Computed values

| Crystal | Symmetry | Theory | Remark | E_mix (ref. Bi2Se2IBr and Bi2Se2BrCl, both Pm) [meV atom⁻¹] |
|---|---|---|---|---|
| Bi4Br2ClISe4 | Cm | LDA | doubtful: it includes the strain energy of another functional's geometry | 3.439 |